Computed values

crystal  symmetry  system  theory  remark  energy measured from that of the P4/mmm ordering with an unlike-pair fraction of 100% [meV/atom]
MgTiRh4Zn2  P4/mmm  P4/mmm ordering, 67% unlike pairs  N12  doubtful: it includes the strain energy of another functional's geometry  1.156
MgHfRh4Zn2  P4/mmm  P4/mmm ordering, 67% unlike pairs  MACE-MPA-0 (machine-learned potential)  -  -17.66
Ru2CoNiAl4  Immm  -  SCAN  doubtful: it includes the strain energy of another functional's geometry  8.837
Rh4CuZnGa2  P4/mmm  P4/mmm ordering, 33% unlike pairs  PET-MAD-S 1.6 (machine-learned potential)  -  34.55
V2Mn4GeSi  P4/mmm  P4/mmm order with 33% unlike pairs  r²SCAN+rVV10  doubtful: it includes the strain energy of another functional's geometry  181.8
ScTiCu4In2  I4mm  -  optPBE-vdW  doubtful: it includes the strain energy of another functional's geometry  118.1
Sr4CuAuAs2  P4/mmm  P4/mmm order with 33% unlike pairs  HSE06  doubtful: it includes the strain energy of another functional's geometry  114.5
MgMnRu4Ga2  P4/mmm  P4/mmm order with 67% unlike pairs  PET-OMat-S (machine-learned potential)  -  11.51